Simulation summary

compound	case	functional	remark	result
β-Si3N4(0001) with 6.0 F and 6.0 NH per nm²	recoil ejection of SiF from the surface, SiF recoiling as a unit along the outward normal, bound to the surface by 3 Si–N bonds, its Si initially 1.28 Å below the uppermost atom, 1.50 nm² supercell at 0 K	r²SCAN	-	mean length of its Si-N bonds to the surface (before the kick) 1.71 Å; Si-F bond length within the group (before the kick) 1.60 Å; group Bader charge q_Bader before recoil 2.27 e; net Bader charge of the kicked silicon atom prior to recoil 3.13 e; mean Bader charge ⟨q_N⟩ of its bonding partners before the recoil -2.20 e
(110) RuAl with 6.0 Cl nm⁻² on its terrace	etch step *AlCl + *Cl → AlCl2(g) (the Al is an adatom, and takes Cl from the terrace), 1.00 nm² surface cell	rev-vdW-DF2//r²SCAN+rVV10	not checked against measurements; its electronic state is in doubt; r2SCAN+rVV10's magnetism here may be an artefact; the open-shell product is less sure	reaction energy with the separated products as the final state 3.61 eV; desorption energy (E_des) of the gas-phase product 3.51 eV
w-GaN:Sc with Sc at 25% of cation sites	(0001) film under +1% biaxial strain, one quasirandom Ga36Sc12N48 supercell, lowest of the unconstrained polarization-reversal paths found, 48 f.u. reversed	r²SCAN	not checked against measurements	ferroelectric switching barrier 86.8 meV per formula unit
N2H4(ads) → NH2NH(ads) + H(ads) on Rh(211) at a NH precoverage of 9.4 nm⁻²	surface cell area 1.07 nm²	harmonic transition-state theory on r²SCAN+rVV10//rev-vdW-DF2	the same calculation in rev-vdW-DF2 missed its lab check on clean surfaces' barriers; the surface itself rearranges; the slab's lower magnetic state isn't used	200 °C forward rate constant, log10(k/s⁻¹) 1.4; 300 °C forward rate constant, log10(k/s⁻¹) 3.3; 400 °C forward rate constant, log10(k/s⁻¹) 4.6; log10 of the site-normalized backward rate constant in s⁻¹ at unit coverages, 300 °C 0.2; log10 of the probability of reaction per impinging gas molecule at 300 °C, provided the layer does not block it -5.5